HSE06+D3 run on monoclinic TmSb15Br48 in Cm, monoclinic finished: density = 4.82 g/cm3, formation energy with respect to competing phases = 22 meV/atom